First-principles data

| compound | space group | system | functional | remark | result |
|---|---|---|---|---|---|
| rearranged form of fluorinated α-Al2O3(1-102), with terminal F and bridging F, after adsorbing 3.3 HF per nm² | - | simulation cell with a 1.22 nm² cross-section parallel to the surface | r2SCAN+rVV10 | a rebuilt layer, which a real surface needn't reach | number of broken back bonds in the cell 17 |
| Ni-Al compound Ni2Al3 | P-3m1, No. 164 | vacancy-assisted zirconium migration, on the Al sublattice, in a pair with one Al vacancy | PBEsol on r2SCAN geometries | the same calculation in r2SCAN missed its lab check; an upper bound | activation energy of diffusion at a fixed vacancy concentration 0.41 eV |
| gaseous BCl2(OPh) | - | name: dichloro(phenoxy)borane | binary-encounter-Bethe (BEB) theory on Hartree-Fock orbitals with an ωB97M-V threshold | this method missed its lab check | peak total electron-impact ionization cross section 20.3 Å² |
| amorphous In-Ga oxide (In:Ga = 3:1) | - | O atom (bonded to 3 In and 1 Ga; 2.78 Å from the defect) at interstitial H (charge +1; as a hydroxyl; nearest metals Ga at 2.4 Å, In at 2.6 Å, In at 2.7 Å, In at 2.9 Å and In at 3.1 Å) | DFT (r2SCAN) | not checked against measurements; a learned potential made the glass; without the cell's charged background, about 0.2 eV higher per unit of positive charge; with the core hole its sign may differ | initial-state O 1s binding-energy shift (relative to its element's mean in the defect-free film) 0.16 eV; initial-state O 1s binding-energy shift (relative to the same atom without the defect) 0.05 eV |